Calculated properties

At the r2SCAN+rVV10 level, BaLaAuSe₃ (Cmcm) shows a band-gap shift per unit pressure of -16.1 meV/GPa, a theoretical bandgap volume deformation potential αV of 0.78 eV, a theoretical direct band gap deformation potential ∂Eg,dir/∂ln V of -1.20 eV and a bulk modulus of 48.1 GPa.
At the r²SCAN level, CuZnAuO4 (Imma) shows a band-gap shift per unit pressure of 28.0 meV/GPa, a theoretical bandgap volume deformation potential αV of -1.57 eV, a theoretical direct band gap deformation potential ∂Eg,dir/∂ln V of 0.12 eV and a bulk modulus of 56.2 GPa.
At the r²SCAN level, Ti₂Mn₂RhIrSi₂ (P-4m2) shows a band-gap shift per unit pressure of -5.3 meV/GPa, a theoretical bandgap volume deformation potential αV of 1.31 eV, a theoretical direct band gap deformation potential ∂Eg,dir/∂ln V of 1.31 eV and a bulk modulus of 249 GPa.
According to r2SCAN+rVV10, C8H7CoN3OS2 (P-1) has a band-gap shift per unit pressure of -13.4 meV/GPa, a theoretical bandgap volume deformation potential αV of 0.18 eV, a theoretical direct band gap deformation potential ∂Eg,dir/∂ln V of 0.18 eV, a logarithmic volume derivative of the magnetic moment of -0.03 and a bulk modulus of 13.6 GPa.